According to DFT-PBEsol, Mg₄ZnS₄Te (I4̄) has an atomic volume of 23.6 A^3/atom. According to DFT (r2SCAN), SrCoS₂O₈ (C2/m) has a ΔHf of -1.91 eV per atom. According to DFT (LDA), Pb2Cd2S3Se (R-3m) has an elastic constant C33 of 106.7 GPa, an elastic constant C44 of 41.48 GPa, a Poisson's ratio (Voigt–Reuss–Hill average) of 0.307, a polycrystalline longitudinal sound velocity of 3.949 km s⁻¹, a shear sound speed (polycrystalline) of 2.084 km s⁻¹ and a ΘD (elastic) of 245.8 K. According to DFT-PBEsol, ZnZrF₆ (R3̄) (+1.6% [0001] uniaxial strain, lateral dimensions fixed) (remark: without LO-TO splitting) has an ω_max(Γ) of 644 cm⁻¹. At the hybrid DFT (HSE06) level, FeLa₂TiO₆ (P2₁/c) shows a calculated energy band gap of 2.32 eV. At the HSE12s level, Ta2NbWAg2 (Cmmm) shows a near-Fermi-level density of states (DOS, window half-width ≈ 0.2 eV) of 0.528 states/eV per atom. According to hybrid DFT (HSE06), Fr₂CsHF₂ (C2/m) has a calculated energy band gap of 3.74 eV. At the DFT-PBEsol level, Pd3S2 (R32) shows an atomic volume of 16.6 A^3/atom. According to DFT-PBEsol, CsSbSTe (R3m) has an elastic constant C13 of 22.71 GPa, an elastic constant C33 of 62.20 GPa, an elastic constant C44 of 20.52 GPa, a Poisson's ratio (Voigt–Reuss–Hill average) of 0.277, a polycrystalline longitudinal sound velocity of 3.299 km s⁻¹ and a shear sound speed (polycrystalline) of 1.831 km s⁻¹. At the PET-OMat-S (machine-learned potential) level, HfW5Ga2 (P-4m2) shows a compression modulus of 211 GPa. At the Stillinger-Weber (force field) level, HgZnCd₂SSe₃ (Cm) shows a shear sound speed (polycrystalline) of 2.186 km s⁻¹ and a ΘD (elastic) of 245.9 K. According to DFT (r2SCAN), CaLaAuGa (F-43m) has an atomic volume of 25.6 A^3/atom.